Simulation summary

EAM (force field) predicts that ordered Zr0.5Ti0.5TaMo3 (space group Amm2, #38) has a shear modulus (Hill average) of 87.07 GPa, a Young's modulus (Hill average) of 230.3 GPa, a highest zone-centre vibration of the computed cell of 338.9 cm⁻¹, an energy of mixing from TiTaMo3 and ZrTaMo3 in the Fmm2 structure of -27.37 meV/atom, a Poisson's ratio (Hill average) of 0.323 and a longitudinal speed of sound in a polycrystal of 5.569 km/s.
r2SCAN predicts that ordered Ta0.75Nb0.25SbO (space group P1, #1) has a volume of 18 Å³ per atom.
PBEsol predicts that BeMgZn2S4 (space group P-42m, #111) (-1.5% (100) biaxial strain, out-of-plane dimension fixed) (remark: without LO-TO splitting) has a highest zone-center phonon frequency of 526 cm⁻¹.
HSE06 predicts that ordered In0.25Ga0.75P0.25Sb0.75 (space group P3m1, #156) (uniaxially strained by -3% along [1-100]) (remark: doubtful) has a calculated band gap of 0.3 eV.
HSE06 gives Fe2Pd3Au (space group P4/mmm) (remark: doubtful: the run may have ended in a false, metastable or unconverged electronic or spin state) a lowest optical phonon at the zone centre (negative if imaginary) of -188.4 cm⁻¹.
PBEsol+D3 gives K2PbSe2O8 (space group R-3m, #166) (-2.4% equibiaxial strain in (11-20)) a calculated smallest direct gap of 3.196 eV.
MACE-MPA-0 (machine-learned potential) predicts that CdIn2SiN4 (space group I-42m, #121) has a lowest optical phonon at the zone centre (negative if imaginary) of 106.6 cm⁻¹.
SevenNet-l3i5 (machine-learned potential) gives Rh3PtGa2 (space group P2/m, #10) a volume of 15 Å³ per atom.